Simulation summary

HSE06 + SOC gives Ag3AsSe4 (I-42m) a carrier concentration n = p in the undoped material at 300 K of 8.1e+13 per cm³ and a carrier concentration n = p in the undoped material at 600 K of 6.9e+16 per cm³.
r2SCAN + SOC gives orthorhombic Sr2Si (Pnma) (remark: The undoped crystal's own electrons and holes change the coefficient by 10 μV/K or more up to 10¹⁸ per cm³ at 600 K and up to 10¹⁹ at 900 K, and the second set's often at heavier doping and lower temperature too. Those values, of which some even have their sign reversed, hang on the gap, and on giving electrons and holes the same relaxation time. r2SCAN usually makes a gap too narrow) a carrier concentration n = p in the undoped material at 300 K of 7.7e+13 per cm³.